Calculated properties

Task: estimate the r2SCAN on HSE06 geometries result for Al on In's site next to Mg on In's site in bixbyite In2O3 (Ia-3) (charge 0, spin 1/2, on the In site with 6 O at a mean 2.18 Å and the In site with 6 O at a mean 2.19 Å, about C1 symmetry, nucleus: O with 1 Al at 1.93 Å, 2 In at 2.25 to 2.26 Å and 1 Mg at 2.28 Å, 2.54 Å from the atom with the most spin) (remark: a lower, rearranged state exists; in a test radical the isotropic part was over 25% off the all-electron value).
Answer: isotropic ¹⁷O hyperfine coupling a -30.1 MHz and axial ¹⁷O hyperfine coupling b (A∥ = a + 2b) -28.5 MHz

Task: estimate the r2SCAN+rVV10 result for a free-standing (111) film of 10 cation layers cut from polar orthorhombic (Pca21) HfO2 (polar axis c, with 4 H2O taken up on each face and 1 × (H⁺ taken off on the positive face and H⁺ added on the negative face) per 45 Å² cell) (remark: not checked against measurements).
Answer: mean bond length of O bound to 3 cations (at the polarization's positive face) 2.12 Å, mean Bader charge of O bound to 3 cations (at the polarization's positive face) -1.31 e, mean bond length of O bound to 4 cations (at the polarization's positive face) 2.16 Å, mean Bader charge of O bound to 4 cations (at the polarization's positive face) -1.33 e, mean bond length of OH bound to 1 cation (at the polarization's positive face) 2.10 Å and mean Bader charge of OH bound to 1 cation (at the polarization's positive face) -0.68 e

Task: estimate the PBE0-D3(BJ)/SMD//B3LYP-D4 result for the scission of the Si-N bond of Si(NHSiH3)2(NH2)-NHSiH3 (a Si3N4 model cluster) by H2PO4⁻ in aqueous solution (3 added explicit waters, c(etchant) = 1 mol/L, along the associative path) (remark: this method missed its lab check).
Answer: Gibbs energy of the product complex relative to the separated reactants (25 °C) -24.2 kJ/mol

Q: What does r2SCAN give for an O atom (bonded to 2 Ga and 1 Zn; 3.35 Å from the defect) at an O vacancy (charge +2; the missing O was bonded to 2 In and 1 Ga; nearest metals In at 2.2 Å, Ga at 2.8 Å, In at 3.0 Å, Zn at 3.2 Å and Ga at 3.3 Å) in amorphous In-Ga-Zn oxide (In:Ga:Zn = 1:3:2) (remark: such values missed their lab check; a learned potential made the glass)?
A: The quadrupole coupling C_Q of ¹⁷O is 5.17 MHz and the field-gradient asymmetry η is 0.33.

Q: What does G0W0@ωB97X-D3(BJ)//ωB97X-D3(BJ) give for gaseous Zn(NHtBu) (name: (tert-butylamido)zinc) (remark: not checked against measurements)?
A: The binding energy of occupied level 7 (counted from the highest, with levels of like energy grouped) is 12.1 eV, the binding energy of occupied level 8 (counted from the highest, with levels of like energy grouped) is 12.9 eV, the binding energy of occupied level 9 (counted from the highest, with levels of like energy grouped) is 13.0 eV, the binding energy of occupied level 10 (counted from the highest, with levels of like energy grouped) is 13.7 eV, the binding energy of occupied level 11 (counted from the highest, with levels of like energy grouped) is 14.0 eV and the binding energy of occupied level 12 (counted from the highest, with levels of like energy grouped) is 15.0 eV.

Task: estimate the binary-encounter-Bethe (BEB) theory on Hartree-Fock orbitals with an ωB97M-V threshold result for gaseous LaCl2(NiPr2) (name: dichloro(diisopropylamido)lanthanum) (remark: not checked against measurements).
Answer: total electron-impact ionization cross section at 50 eV 27.0 Å², total electron-impact ionization cross section at 70 eV 28.6 Å², total electron-impact ionization cross section at 100 eV 27.8 Å², total electron-impact ionization cross section at 200 eV 21.9 Å², total electron-impact ionization cross section at 500 eV 12.7 Å² and total electron-impact ionization cross section at 1000 eV 7.70 Å²

Task: estimate the r2SCAN+rVV10 result for WS2 (P63/mmc) (2H polytype, in shear on (10-10) along [-12-10], other stresses relaxed).
Answer: strain normal to the plane (at 1.4% shear strain) 0.0 %, strain normal to the plane (at 3.5% shear strain) 0.1 %, strain normal to the plane (at 7% shear strain) 0.5 % and strain normal to the plane (at 10.5% shear strain) 1.1 %

Task: estimate the HISS result for the V_O–Al_Ga center in β-gallia (C2/m, no. 12) (O site: 3-fold Ga coordination, mean distance 1.91 Å, Ga site: 6-fold O coordination, mean distance 2.00 Å, net moment 0 μB (q = +2) and 1 μB (q = +1), metastable geometry for q = +2) (remark: one charge is never the lowest (negative U); the pair isn't bound at some charges; such values missed their lab check).
Answer: vertical photoionization energy (electron release from charge +1) 3.49 eV

Q: What does PBE0-D3(BJ)//ωB97X-D3(BJ) give for an intermediate of the gas-phase oxidative addition RhCp + PH3 → RhH(PH2)Cp (2S + 1 = 3, old and new bonds coexisting) (remark: not checked against measurements)?
A: The enthalpy at 298 K relative to the separated reactants is -126.8 kJ/mol.

Task: estimate the result of a mean-field microkinetic model on r2SCAN+rVV10//rev-vdW-DF2 (worse than guessing on published processes) for thermal ALD of NiSi on Ni/Si-terminated NiSi(111) with the dosing sequence Ni(C2H5C5H4)2 → SiH2Cl2 (doses: 10 Pa for 2 s then 100 Pa for 10 s, with 5 s purges) (remark: this model missed its lab check; growth from the precursor alone may be false; the model has no sink for the precursor's carbon, so any that stays limits growth; no growth of NiSi; that may be false, as this functional puts deposition too far uphill; not yet steady).
Answer: net Ni growth per cycle (100 °C) 0.014 atoms/nm² and net Si growth per cycle (100 °C) 0.010 atoms/nm²

Q: What does HSE06 on r2SCAN geometries give for an excess Mg atom in non-crystalline ZrO2 (net charge +2, mean of the cells) (remark: not checked against measurements; a learned potential made the glass)?
A: The barrier to migrate 10 Å from its lowest site is 3.09 eV.

Q: What does r2SCAN give for Co_Pb in orthorhombic lead zirconium oxide (4-fold oxygen-coordinated 4g site, mean bond distance 2.50 Å)?
A: The unpaired electrons (charge -3) is 0.0, the local moment on the Co atom (charge +4, in its PAW sphere) is 2.10 μB, the local moment on the Co atom (charge +3, in its PAW sphere) is 1.69 μB, the local moment on the Co atom (charge +1, in its PAW sphere) is 1.76 μB, the local moment on the Co atom (charge 0, in its PAW sphere) is 1.02 μB and the local moment on the Co atom (charge -1, in its PAW sphere) is 1.95 μB.

Task: estimate the r2SCAN result for an O atom (bonded to 2 In and 1 Zn; 2.64 Å from the defect) at interstitial H (charge -1; as H on metal; nearest metals In at 1.8 Å, In at 2.1 Å, Ga at 2.7 Å, Ga at 2.8 Å and In at 3.2 Å) in amorphous In-Ga-Zn oxide (In:Ga:Zn = 2:3:1) (remark: such values missed their lab check; a learned potential made the glass; the structure isn't a minimum in HSE06; usually not the lowest form at this charge; includes a lasting rearrangement of the glass).
Answer: quadrupole coupling C_Q of ¹⁷O 4.63 MHz and field-gradient asymmetry η 0.55

Q: What does optB88-vdW//rev-vdW-DF2 give for the surface reaction N2O_ads → NO_ads + N_ads on Mo(110) with 8.9 × 10¹⁴ cm⁻² of preadsorbed Cl (A = 1.12 nm²) (remark: the same calculation in rev-vdW-DF2 missed its lab check on clean surfaces' barriers; the layer rearranges into a higher form than its reference, and a lower one may exist; the clean surface's value is doubtful)?
A: The energy of the transition state less that on the clean surface, both relative to the gas is 1.86 eV.

Q: What does TASK on r2SCAN geometries give for Tl-doped 3C-SiC (F-43m) with 6.25% of the C sites substituted (3.0×10²¹ cm⁻³) (periodically repeated neutral dopants, lattice constants fixed at the undoped r2SCAN values, no SOC) (remark: not checked against measurements; the valence band edge is ill-defined)?
A: The calculated mean energy of the lowest majority-spin impurity band in the gap (above the valence band edge) is 1.26 eV, the calculated bottom of the lowest majority-spin impurity band in the gap (above the valence band edge) is 0.97 eV, the calculated top of the lowest majority-spin impurity band in the gap (above the valence band edge) is 1.83 eV, the filling of the lowest majority-spin impurity band in the gap is 100 %, the share on Tl of the lowest majority-spin impurity band in the gap is 30 % and the share on Tl's neighbors of the lowest majority-spin impurity band in the gap is 26 %.

Q: What does r2SCAN+rVV10 give for the reaction O-Sn(OMe)3* + NH3 → O-Sn(NH2)(OMe)2* + MeOH (co-reactant's ligand exchange; following O-H* + Sn(OMe)4 → O-Sn(OMe)3* + MeOH; the grafted Sn is bonded to one O and one OH of the surface) on α-cristobalite SiO2(101) with 4.9 single silanols per nm² (1.63 nm² cell)?
A: The highest occupied level of the slab (before the step, relative to vacuum) is -6.70 eV, the lowest unoccupied level of the slab (before the step, relative to vacuum) is -2.82 eV and the change in the cell's outward dipole (at the transition state, from the surface before the step) is 0.39 e Å.

Q: What does RPBE//r2SCAN+rVV10 give for a restructured fluorinated hexagonal-La2O3(0001) slab with F, after HF adsorption at 0.8 per nm² (cell area 1.20 nm²) (remark: a rebuilt layer, which a real surface needn't reach)?
A: The shift of the vacuum level from the unmodified surface (against the potential deep in the slab) is -0.24 eV.

Q: What does HSE06 give for W_Al in corundum (aluminium oxide) (spin-polarized, total moment 0 μB at charge state -3 and 1 μB at charge state -4) (remark: one charge is never the lowest (negative U); an unsure charge correction; other motions may carry the capture; one vibration describes it poorly; a lower state was found; from an extrapolated curve; such barriers missed their lab check, and real ones can be far lower)?
A: The Marcus capture barrier (hole capture at charge -4) is 2.32 eV.

Q: What does r2SCAN give for MgAl2O4 (Fd-3m) (spinel structure, in shear on (111) along [-1-12], other stresses relaxed) (remark: not checked against measurements; in r2SCAN an instability sets in before the peak)?
A: The engineering shear strain at the peak stress is 28 %.

Task: estimate the LAK on r2SCAN geometries result for an O atom (bonded to 2 In and 2 Zn; 3.83 Å from the defect) at an O vacancy (charge +2; the missing O was bonded to 2 In and 2 Zn; nearest metals In at 2.2 Å, Zn at 2.2 Å, In at 2.3 Å, Zn at 2.8 Å and Zn at 3.4 Å) in amorphous In-Zn oxide (In:Zn = 1:2) (remark: such values missed their lab check; a learned potential made the glass).
Answer: quadrupole coupling C_Q of ¹⁷O 1.53 MHz

Q: What does HSE06 on r2SCAN+rVV10 geometries give for wurtzite AlN with Zn on 16.7% of the cation sites and Hf on 16.7% of the cation sites ((0001) film at +1% biaxial strain, one quasi-random Al32Zn8Hf8N48 cell, lowest unconstrained path found for polarization reversal in 48 formula units) (remark: not checked against measurements)?
A: The switching barrier is 69.0 meV per formula unit.

Q: What does r2SCAN+rVV10 give for polar orthorhombic (Pca21) ZrO2 (clamped to the polar phase's (011) plane at -2% biaxial strain, in its own lowest orientation)?
A: The mean Bader charge of Zr is 2.69 e and the mean Bader charge of O is -1.34 e.

Q: What does PBEsol give for the band of the O-H stretch of OH bonded to Si (one mode per cell) at the reacting site before the step O-H* + O-MoO2Cl* → (O)2MoO2* + HCl (earlier: MoO2Cl2 binds at O-H and loses Cl as HCl) on dimerized Si(100)-(2×1) slab with one Si–OH and one Si–H bond per dimer (all Si–OH on the same side of the row) (simulation cell of 1.2 nm²) (remark: not checked against measurements; another conformer than in r2SCAN+rVV10)?
A: The infrared intensity (per cell, field normal to the surface) is 16 km/mol.

Task: estimate the r2SCAN+rVV10 result for the removal of one surface atom as GeBr(g) on Ge(110), with one H on each top Ge atom, after replacing 4.4 H per nm² by Br (1.36 nm² cell) (remark: not checked against measurements; an upper bound).
Answer: removal energy (at the easiest site found, with any ligands taken from the surface) 4.46 eV